| compound | symmetry | system | method | remark | result |
|---|---|---|---|---|---|
| zinc-blende ZnSe | F-43m | interstitial Se, net spin 1 μB at charge +1 and 0 μB at charge 0 | DD-r2SCAN | - | trap level E_t − E_v (+1/0) 0.54 eV; trap depth E_c − E_t (+1/0) 2.27 eV |
| wurtzite AlN | P63mc | Li on Al's site, net spin 1 μB at charge -1 and 0 μB at charge -2 | DD-r2SCAN | - | trap level E_t − E_v (−1/−2) 2.34 eV; trap depth E_c − E_t (−1/−2) 4.31 eV |
| Sb adatom on freestanding monolayer 1T-ZrS₂ | - | - | r2SCAN+rVV10 | such values missed their lab check | trap level E_t − E_v (+2/+1) 0.66 eV; trap depth E_c − E_t (+2/+1) 0.88 eV; defect level ε(+2/+1) with respect to the vacuum level -6.14 eV; trap level E_t − E_v (+1/0) 1.23 eV; trap depth E_c − E_t (+1/0) 0.31 eV; defect level ε(+1/0) with respect to the vacuum level -5.57 eV |
| ordered Mg₀.₁₂₅Zn₀.₈₇₅Se | F4̄3m | germanium atom occupying a selenium lattice site, an ordered alloy, on the 16e site with 4 Zn neighbours at a mean 2.47 Å | r2SCAN with HSE06 band edges | an unsure finite-size correction; may be too deep; the host's gap may be too narrow | trap level E_t − E_v (+4/+2) 0.31 eV; trap depth E_c − E_t (+4/+2) 2.19 eV |
| monoclinic HfO₂ | - | vacant oxygen site neighboring a barium atom occupying a hafnium lattice site, in its lowest form at each charge | HSE | not checked against measurements | trap level E_t − E_v (−1/−2) 5.16 eV; pressure coefficient of ε(-1/-2) − E_V 17 meV/GPa; rate of change with pressure of E_C − E_T for the (-1/-2) level -16 meV/GPa |
| ordered AlSb₀.₁₂₅As₀.₈₇₅ | F4̄3m | chlorine interstitial defect, an ordered alloy | HSE | a lower state may be missing; this method missed its lab check | trap level E_t − E_v (+1/−1) 0.68 eV; trap depth E_c − E_t (+1/−1) 0.99 eV |
| ordered Mg₀.₂₅Zn₀.₇₅Se | P4̄3m | sodium atom occupying a magnesium lattice site, an ordered alloy | r2SCAN with HSE06 band edges + a polaron self-interaction correction | not converged with the cell's size; the host's gap may be too narrow; this method missed its lab check | trap level E_t − E_v (0/−1) 0.60 eV; trap depth E_c − E_t (0/−1) 2.04 eV |
| ordered In₀.₂₅Al₀.₇₅As | P4̄3m | calcium atom occupying an aluminum lattice site, an ordered alloy | HSE | not converged with the cell's size; not checked against measurements | trap level E_t − E_v (0/−1) 0.22 eV; trap depth E_c − E_t (0/−1) 1.93 eV |
| FeSi-type RuSi | P2₁3 | gold interstitial defect | HSE | an unsure finite-size correction; a lower state may be missing; spin-orbit coupling matters here, and is left out; less sure for a partly filled d or f shell; a charge may not be stable; this method missed its lab check | trap level E_t − E_v (+1/0) 0.24 eV; trap depth E_c − E_t (+1/0) 0.50 eV; trap level E_t − E_v (0/−1) 0.45 eV; trap depth E_c − E_t (0/−1) 0.29 eV |
| Pb₂ZrTiO₆ | R3m | iron atom occupying a zirconium lattice site | DD-RSH-CAM | less sure for a partly filled d or f shell; the carriers may be the host's own; a charge may not be stable; this method missed its lab check | trap level E_t − E_v (−2/−3) 3.26 eV; trap depth E_c − E_t (−2/−3) 1.15 eV; trap level E_t − E_v (−3/−4) 3.52 eV; trap depth E_c − E_t (−3/−4) 0.90 eV |
| m-ZrO₂ | - | arsenic atom occupying an oxygen lattice site, on the O site with 3 Zr neighbours at a mean 2.09 Å, net spin 1 μB at charge +2 and 0 μB at charge +1 | r²SCAN | it has rearranged away from the named sites; one charge is never the lowest (negative U); this method missed its lab check | trap level E_t − E_v (+2/+1) 2.06 eV; trap depth E_c − E_t (+2/+1) 2.09 eV |
| beta-Ga2O3 | C2/m | Zr on Ga's site next to a vacancy of Ga, on the Ga site with 4 O neighbours at a mean 1.84 Å and the Ga site with 4 O neighbours at a mean 1.84 Å, net spin 2 μB at charge +2 and 1 μB at charge +1 | HISS | the same atoms are lower as another defect; one charge is never the lowest (negative U); the pair isn't bound at some charges; this method missed its lab check | trap level E_t − E_v (+2/+1) 1.80 eV; trap depth E_c − E_t (+2/+1) 3.59 eV |
| alpha-Al₂O₃ | R3̄c | hafnium atom occupying an aluminum lattice site neighboring a carbon atom occupying an oxygen lattice site, in its lowest form at each charge | HSE | not checked against measurements | trap level E_t − E_v (+1/0) 2.96 eV; pressure coefficient of ε(+1/0) − E_V 3 meV/GPa; rate of change with pressure of E_C − E_T for the (+1/0) level 49 meV/GPa |
| cubic Sc₂O₃ | - | bromine atom occupying an oxygen lattice site | r2SCAN with HSE06 band edges | the host's gap may be too narrow; this method missed its lab check | trap level E_t − E_v (+2/+1) 0.68 eV; trap depth E_c − E_t (+2/+1) 5.01 eV |
| F on S's site in free-standing monolayer MoS2 (2H) under 2% biaxial compression | - | - | r2SCAN+rVV10 | such values missed their lab check | trap level E_t − E_v (+1/0) 1.03 eV; trap depth E_c − E_t (+1/0) 0.99 eV; defect level ε(+1/0) with respect to the vacuum level -5.07 eV; trap level E_t − E_v (0/−1) 2.03 eV; trap depth E_c − E_t (0/−1) -0.01 eV; defect level ε(0/-1) with respect to the vacuum level -4.07 eV |
| ordered Hf₀.₅Zr₀.₅O₂ | Pc | vacant zirconium site neighboring a vacant oxygen site, on the O site with 2 Hf + 2 Zr neighbours at a mean 2.19 Å, net spin 0 μB at charge +2 and 1 μB at charge +1, in a metastable form at charge +1 | DD-r2SCAN | - | trap level E_t − E_v (+2/+1) 1.62 eV; trap depth E_c − E_t (+2/+1) 4.71 eV |
| Si₂CN₄ | Aea2 | platinum interstitial defect | DD-RSH-CAM | a lower state may be missing; spin-orbit coupling matters here, and is left out; less sure for a partly filled d or f shell; a charge may not be stable; the carriers may be the host's own; this method missed its lab check | trap level E_t − E_v (+3/+2) 0.18 eV; trap depth E_c − E_t (+3/+2) 7.28 eV; trap level E_t − E_v (−2/−3) 6.65 eV; trap depth E_c − E_t (−2/−3) 0.81 eV; trap level E_t − E_v (−3/−4) 6.75 eV; trap depth E_c − E_t (−3/−4) 0.70 eV |
| wurtzite ZnO | - | palladium atom occupying a zinc lattice site, in its lowest form at each charge | r²SCAN | not checked against measurements | trap level E_t − E_v (+1/0) 0.53 eV; pressure coefficient of ε(+1/0) − E_V -13 meV/GPa; rate of change with pressure of E_C − E_T for the (+1/0) level 23 meV/GPa |
| Si2ON2 | Cmc21 | W on Si's site | HSE | spin-orbit coupling matters here, and is left out; less sure for a partly filled d or f shell; a charge may not be stable; the carriers may be the host's own; the host's gap may be too narrow | trap level E_t − E_v (−3/−4) 6.53 eV; trap depth E_c − E_t (−3/−4) 0.07 eV |
| interstitially incorporated Ga in amorphous LaAlO₃ | - | mean over cells' lowest sites | r2SCAN+rVV10 on r2SCAN geometries | not checked against measurements; a learned potential made the glass | trap level E_t − E_v (+3/+1) 2.32 eV |
| In3AlAs4 | P-43m | Li on In's site, an ordered alloy | DD-RSH-CAM | spin-orbit coupling matters here, and is left out; may be too deep; a charge may not be stable | trap level E_t − E_v (0/−1) 0.25 eV; trap depth E_c − E_t (0/−1) 0.90 eV; trap level E_t − E_v (−1/−2) 0.46 eV; trap depth E_c − E_t (−1/−2) 0.69 eV |
| ordered Ga₀.₂₅Al₀.₇₅P | P4̄3m | tungsten interstitial defect, an ordered alloy | HSE | a lower state may be missing; spin-orbit coupling matters here, and is left out; less sure for a partly filled d or f shell; a charge may not be stable; this method missed its lab check | trap level E_t − E_v (+3/+2) 0.13 eV; trap depth E_c − E_t (+3/+2) 2.18 eV |
| zinc-blende ZnTe | - | platinum interstitial defect | r2SCAN+rVV10 with HSE06 band edges | a lower state may be missing; spin-orbit coupling matters here, and is left out; less sure for a partly filled d or f shell; a charge may not be stable | trap level E_t − E_v (0/−1) 2.23 eV; trap depth E_c − E_t (0/−1) 0.10 eV; trap level E_t − E_v (−1/−2) 2.30 eV; trap depth E_c − E_t (−1/−2) 0.03 eV |
| 4H-SiC | P63mc | Mg on Si's site next to interstitial F, on the quasi-cubic site of Si, net spin 1 μB at charge 0 and 0 μB at charge -1 | DD-r2SCAN | - | trap level E_t − E_v (0/−1) 1.28 eV; trap depth E_c − E_t (0/−1) 2.22 eV |
| F at the S position paired with a vacancy of S across the layer in a free-standing 2H-WS₂ monolayer | - | - | r2SCAN+rVV10+SOC | the same atoms are lower as another defect; such values missed their lab check | trap level E_t − E_v (+1/0) 0.54 eV; trap depth E_c − E_t (+1/0) 1.17 eV; defect level ε(+1/0) with respect to the vacuum level -5.19 eV; trap level E_t − E_v (0/−1) 1.62 eV; trap depth E_c − E_t (0/−1) 0.09 eV; defect level ε(0/-1) with respect to the vacuum level -4.10 eV |
| YAl₃N₄ | Cm | barium atom occupying an aluminum lattice site, an ordered alloy, on the 2a site with 4 N neighbours at a mean 1.96 Å | r2SCAN with HSE06 band edges + a polaron self-interaction correction | the host's gap may be too narrow; this method missed its lab check | trap level E_t − E_v (0/−1) 0.69 eV; trap depth E_c − E_t (0/−1) 3.02 eV |
| two O-for-Te substitutions on adjacent sites of one Te plane in free-standing 2H-phase monolayer MoTe₂ | - | - | dielectric-dependent range-separated hybrid r2SCAN | such values missed their lab check | trap level E_t − E_v (0/−1) 1.64 eV; trap depth E_c − E_t (0/−1) 0.27 eV; defect level ε(0/-1) with respect to the vacuum level -3.76 eV |
| InGaZnO₄ | P2/m | fluorine interstitial defect neighboring a tin atom occupying a gallium lattice site, with its cations ordered, net spin 1 μB at charge +1 and 0 μB at charge 0 | DD-r2SCAN | - | trap level E_t − E_v (+1/0) 1.24 eV; trap depth E_c − E_t (+1/0) 2.85 eV |
| an extra Ir atom in amorphous silicon oxycarbide with 9% C and no H | - | mean over cells' lowest sites | DD-PBE0 on r2SCAN geometries | not checked against measurements; the glass is a bond-switching model | trap level E_t − E_v (+3/+2) 1.52 eV; trap level E_t − E_v (+2/+1) 2.03 eV; trap level E_t − E_v (+1/0) 4.13 eV; trap level E_t − E_v (0/−1) 4.50 eV |
| Si-I | - | fluorine interstitial defect neighboring zinc on a lattice site, in its lowest form at each charge | r²SCAN | the spin is unsure; one charge would lose its carrier to a band | trap level E_t − E_v (+1/0) -0.10 eV; pressure coefficient of ε(+1/0) − E_V -5 meV/GPa; rate of change with pressure of E_C − E_T for the (+1/0) level -12 meV/GPa |
| Zn2SnO4 | P4122 | Co on Sn's site | DD-RSH-CAM | less sure for a partly filled d or f shell; the host's gap may be too wide; this method missed its lab check | trap level E_t − E_v (0/−1) 2.03 eV; trap depth E_c − E_t (0/−1) 2.75 eV |
| A-type La₂O₃ | - | hafnium atom occupying a lanthanum lattice site neighboring an aluminum atom occupying a lanthanum lattice site, in its lowest form at each charge | r²SCAN | not checked against measurements | trap level E_t − E_v (+1/−1) 4.03 eV; pressure coefficient of ε(+1/-1) − E_V 7 meV/GPa; rate of change with pressure of E_C − E_T for the (+1/-1) level -6 meV/GPa |